DFT results

Calculations on Rh2Ge (No. 225) with GGA-PBEsol yield a magnetic moment of 0.00 μB per atom.

With HSE, we obtain for LiAg2SbO4 (P2/m) a magnetic moment of 0.00 μB per atom.

With r²SCAN, we obtain for orthorhombic silicon diarsenide (No. 55) a magnetic moment of 0.00 μB per atom.

Calculations on W3B4 (No. 65) with GGA-PBEsol yield a magnetic moment of 0.00 μB per atom.

Calculations on Hf5Mo9N5 (P4/mmm) with r²SCAN yield a magnetic moment of 0.00 μB per atom.

Calculations on CdZn3(CN2)4 (C222) with r²SCAN+rVV10 yield a magnetic moment of 0.00 μB per atom.

Calculations on BaSrV2O6 (Cmc21) with r²SCAN+U yield a magnetic moment of 0.20 μB per atom.

Calculations on YbPd2Pb (No. 225) with r²SCAN (remark: the magnetic order is undecided) yield a magnetic moment of 0.00 μB per atom.

Calculations on NiCr2O7 (nickel(II) dichromate) (No. 176) with r²SCAN+U (remark: the magnetic order is undecided) yield a magnetic moment of 0.00 μB per atom.

With r²SCAN+rVV10, we obtain for Nd10Bi5O11 (No. 87) (remark: 4f moments left out; the magnetic order is undecided) a magnetic moment of 0.03 μB per atom.

With GGA-PBEsol, we obtain for MgNi2Sb (Fm-3m) a magnetic moment of 0.00 μB per atom.

With r²SCAN+rVV10, we obtain for Tl4In4(BH4)I7 (No. 6) a magnetic moment of 0.00 μB per atom.

Calculations on VBO4 (P2/c) with r²SCAN+U yield a magnetic moment of 0.00 μB per atom.

With r²SCAN+U, we obtain for beta-nickel(II) niobate a magnetic moment of 0.00 μB per atom.

With r²SCAN, we obtain for Zn4SiO6 (No. 4) a magnetic moment of 0.00 μB per atom.

With r²SCAN, we obtain for Li5Mn4Ga5CrTe15 (No. 8) (remark: the magnetic order is undecided) a magnetic moment of 0.13 μB per atom.

With r²SCAN, we obtain for KGa(CN2)2 (No. 140) a magnetic moment of 0.00 μB per atom.

Calculations on Ba3CdTe5 (No. 176) with r²SCAN+rVV10 yield a magnetic moment of 0.00 μB per atom.

Calculations on La2FeMoO6 (P21/c) with r²SCAN+U yield a magnetic moment of 0.20 μB per atom.

Calculations on BaPb3Dy2Ta2O12 (R3) with r²SCAN (remark: 4f moments left out) yield a magnetic moment of 0.00 μB per atom.

Calculations on Mg4RhCu6P6 (No. 229) with GGA-PBEsol yield a magnetic moment of 0.00 μB per atom.

Calculations on NaSr2SbS4 (Cm) with r²SCAN+rVV10 yield a magnetic moment of 0.00 μB per atom.

With r²SCAN, we obtain for InAlSi2O6 (No. 88) a magnetic moment of 0.00 μB per atom.

Calculations on Hf3Al3C5 (No. 160) with r²SCAN yield a magnetic moment of 0.00 μB per atom.

Calculations on BaZnOSe (No. 160) with rev-vdW-DF2 yield a magnetic moment of 0.00 μB per atom.

Calculations on K2Pt2Ge (No. 20) with r²SCAN yield a magnetic moment of 0.00 μB per atom.

Calculations on Ba6Sn2NI (No. 14) with HSEsol yield a magnetic moment of 0.00 μB per atom.

With r²SCAN, we obtain for LaNiRuP2 (No. 119) (remark: the magnetic order is undecided) a magnetic moment of 0.11 μB per atom.

Calculations on Ag2Hg2CdTe4 (No. 121) with r²SCAN+rVV10 yield a magnetic moment of 0.00 μB per atom.

Calculations on Tl2SrSb4Si4O20 (No. 7) with r²SCAN+rVV10 yield a magnetic moment of 0.00 μB per atom.

With r²SCAN, we obtain for GeSiP2 (R3m) a magnetic moment of 0.00 μB per atom.

Calculations on NaLi7Mg4Cd4Bi8 (I-4m2) with r²SCAN+rVV10 yield a magnetic moment of 0.00 μB per atom.